DFT results

Formula; System; Theory; Remark; Binding energy of the Ru 3d5/2 photoemission line (zero at the Fermi level, calibrated using one measured line) [eV]; Ru 3d5/2 relative binding energy (substrate line set to zero) [eV]; Ru 3d5/2 CLS in the initial-state approximation, relative to the substrate peak [eV]; Relaxation contribution to the Ru 3d5/2 chemical shift with respect to the substrate peak [eV]
clean Ru(0001) surface; "surface Ru atom (bonded to 9 Ru, and to C and Ru of the adsorbate; 0.1 Å above the adsorbate-free surface's top heavy atom) beside intact adsorbed RuCp2, coverage 0.99 per nm²"; r2SCAN ΔSCF on r2SCAN+rVV10 geometries; "its lab check passed, but had no case like this; partly dissociated, with a bond stretched by over 18%"; 279.84; -0.16; -0.13; -0.03